DFT results

formula & space group & case & theory & calculated direct band gap [eV] \\
\hline
C12H4Cl4S4 & P21/c & at a pressure of 2 GPa & r2SCAN+D3(BJ)-ATM & 2.383 \\
Ge3Si3N8 & P-6 & - & WC & 3.063 \\